crystal & space group & system & method & remark & result \\
\hline
4H-carborundum & - & substitutional Be impurity at the C site, 4H polytype, charge -1, spin 1/2, on the quasi-cubic site of C, about Cs symmetry, nucleus: Si with 4 C at 1.86 to 1.90 Å, 4.81 Å from the atom with the most spin, mean of 2 alike & hybrid DFT (HSE06) & the isotropic part lacks core polarization & ²⁹Si principal hyperfine coupling constant (smallest in magnitude) -6.52 MHz; intermediate-magnitude principal value of the ²⁹Si hyperfine tensor -6.61 MHz; silicon-29 hyperfine interaction along the principal axis of strongest coupling -9.58 MHz \\
CuAu-I ordered In0.5Ga0.5As & - & substitutional Tc impurity at the Ga site, ordered model with indium and gallium on alternate (001) planes (actual alloy mostly disordered), defect charge 0 & DFT (r2SCAN) & - & 4-atom average of the As net atomic charge (Bader) at 2.4 Å from the defect center -0.58 e; 4-atom average of the Ga net atomic charge (Bader) at 4.1 Å from the defect center 0.66 e; 7-atom average of the In net atomic charge (Bader) at 4.2 Å from the defect center 0.69 e \\
gas-phase dissociative electron attachment e⁻ + CrCp(CO)2(NO) → Cr(CO)2(NO)⁻ + Cp & - & - & B2GP-PLYP-D3(BJ)//ωB97X-D3(BJ) & not checked against measurements; the double hybrid and the other functionals disagree & 0 K thermochemical threshold energy 5.22 eV \\
Re_5/β-Si3N4(0001) (bare surface) & - & without surface reaction & DFT-PBEsol & the same calculation in r2SCAN+rVV10 missed its lab check; the surface is metastable, as it has a lower form; the flat form isn't level & flat-lying to heaped or upright conversion energy 0.12 eV \\
H interstitial near the interfaces of Hf0.5Zr0.5O2 on SiO2 on Si(001) & - & 0.7 Å into the amorphous SiO2 from interface 2, the first interface of SiO2 with Hf0.5Zr0.5O2, bonded to 1 O at charge +1, bonded to 1 Si at charge -1, Fermi level at the VBM of Si, against H2 molecules & hybrid DFT (HSE06) & one site in one model; includes a wider rearrangement of the stack; its depth differs with its charge; not checked against measurements & E_f (q = -1) 0.25 eV \\
anatase TiO2 with 2 In for Ti and 1 Mo for Ti in 8 formula units & - & lowest arrangement found, stress-free, space group P1, the ideal anatase cell's axes a ≤ b & DFT (LDA) & the same calculation in r2SCAN+rVV10 missed its lab check; the cell is polar, so this may be a frozen ferroelectric's response & Δε_soft/ε_ion along c 0.15 \\
O at an interstitial site near the interface between the MoS2 monolayer and its amorphous HfO2 overlayer & - & 0.4 Å into the monolayer MoS2 from interface 1, bonded to 3 Hf at charge +1, bonded to 3 Hf at charge -2 & HSE06+D3(BJ) & one site in one model; the defect moves or rebonds away from this site & total spin magnetic moment (q = 0) 0.00 Bohr magnetons; shortest bond distance from the O atom, to a neighbouring Hf, charge state 0 1.921 Å; IAO charge of the O atom, charge state 0 -0.73 e \\
α-quartz silicon(IV) oxide & - & substitutional S impurity at the O site paired with a substitutional C impurity at the Si site, charge -1, spin 1/2, about C1 symmetry, nucleus: O with 1 C at 1.33 Å and 1 Si at 1.60 Å, 1.33 Å from the atom with the most spin & r²SCAN on HSE06 geometries & a lower, rearranged state exists; in a test radical the isotropic part was over 25% off the all-electron value & ¹⁷O A_iso -79.8 MHz; ¹⁷O anisotropic HFCC A_aniso (A∥ = A_iso + 2A_aniso) -13.8 MHz \\
adsorbate-free wurtzite-structure ZnO(10-10) & - & ordered monolayer of the sulfonic acid C18H38O3S (R-SO3H → RSO3* + H*, R = octadecyl, H* on a surface anion), 2-molecule cell, 3.98 molecules/nm² & BEEF-vdW on rev-vdW-DF2 geometries & this kind of calculation missed its lab check; such changes were mostly too negative & work function shift ΔΦ on coating (vacuum-level step, excluding band bending) 0.01 eV \\
a shorted capacitor of polar (Pca21) ZrO2 (111) between Ru(0001) electrodes & - & 6 cation planes thick, hcp Ru strained to fit the film, abrupt single-domain model, polarization counted from cubic fluorite, with 1/2 O removed and 1/2 N added for each outermost cation at its top interface, polarized toward the top interface, at the interface that the polarization points toward & r²SCAN+rVV10 & not checked against measurements & distance between the film's outermost cation plane and the first electrode plane 2.59 Å; buckling of the interfacial electrode plane 0.13 Å; area-normalized Bader charge of the adjacent half-electrode 0.61 e/nm²; mean Bader charge q_Bader of the film's outermost N -1.33 e; mean Bader charge q_Bader of the film's outermost O -1.29 e; height of the film's outermost N atom relative to its last cation plane 1.26 Å \\
diamond-cubic germanium & Fd-3m & Mo substitutional, at the measured lattice, charge 0, spin 1, about Td symmetry, nucleus: Mo with 4 Ge at 2.48 to 2.49 Å, part of the defect and with the most spin & DD-PBE0 on HSE06 geometries & - & ∫(ρ↑ − ρ↓) dV over the atom's Voronoi cell 1.799 electrons \\
interstitial H near the interface of orthorhombic HfO2(100) on amorphous Al2O3 & - & 0.2 Å into the amorphous Al2O3 from interface 1, bonded to 1 O at charge +1, bonded to 2 Al at charge -1 & DFT (r2SCAN) & one site in one model; a metastable level in HSE06; the H stays a proton, with its electrons on the stack's own atoms; its depth differs with its charge; the same calculation in HSE06 missed its lab check & CTL (0/-1) relative to the o-HfO2 VBM 1.75 eV \\
homogeneous gas reaction in which RhH(CO)4 and Ga(CH3)3 swap ligands to yield Rh(CH3)(CO)4 and GaH(CH3)2 & - & - & ωB97X-D3(BJ) & - & length of the newly formed Rh–C bond in the first product 2.13 Å; first-product Mayer bond order for the newly created Rh–C bond 0.88; q_Rh (Hirshfeld, product 1) 0.21 e; d(Ga–H) of the new bond in the second product 1.58 Å; Mayer bond order (MBO) of the newly formed Ga–H bond in the second product 0.94; Ga Hirshfeld charge (product 2) 0.47 e \\
atomic N adsorbed on zinc-blende ZnS(110), with one H2S for each top Zn, a third of them split into SH and H & - & surface coverage 0.82 /nm² & r²SCAN+rVV10 & the surface is metastable, as it has a lower form; at best metastable, as a reacted form is lower in r2SCAN+rVV10 & net Bader charge of the adsorbate -1.28 e; adsorbate-induced shift of the vacuum level 0.11 eV; magnitude of the net Hirshfeld spin moment on the adsorbate 0.57 Bohr magnetons \\
amorphous In-Zn-O with In:Zn = 1:1 & - & hydroxyl's O at interstitial H (charge -1; with two electrons trapped on metals) & r²SCAN ΔSCF & a learned potential made the glass; without the cell's charged background, about 0.2 eV higher per unit of positive charge; most sites may ionize in a larger cell; some sites aren't minima in HSE06; most sites include a lasting rearrangement of the glass; most sites are probably less stable than at charge +1 & O 1s core-level shift (CLS) from the mean O 1s binding energy of the defect-free film, averaged over the 3 sites with 1 In and 2 Zn nearest neighbours 1.04 eV; site-averaged O 1s CLS in 3-fold zinc coordination (4 sites, site BE minus mean O BE in the defect-free film) 1.32 eV \\
interfacial N dangling bond backed by three Ga, with F added, in Al2SiO5/GaN(0001) & - & 1.2 Å inside GaN from interface 2, Al2SiO5/GaN on the (000-1) N face & HISS & one site in one model; the site was built around H, so may be tight; a lower structure may be missing; not checked against measurements & energy gain on capture of a free F atom (positive if bound) without change of the charge state 0 2.54 eV; energy released on binding a free F atom when E_F lies at the top of the GaN valence band 2.54 eV \\